sodium phosphide in No. 59 by LAK -> mass density 2.04 g/cc; vs experiment: Na3P (P63/mmc): density 1.75 g/cm³ (X-ray density)
BiGaO3 in Pcca by r2SCAN+rVV10 -> mass density 7.90 g/cc, decomposition energy (negative if stable) 16 meV/atom, atomisation energy per atom 4.53 eV per atom
NaMgScWO6 in R3 by r2SCAN -> mass density 5.45 g/cc, decomposition energy (negative if stable) 33 meV/atom, atomisation energy per atom 6.03 eV per atom
Fe2O6U in No. 162 by r2SCAN+U -> mass density 7.13 g/cc, decomposition energy (negative if stable) 31 meV/atom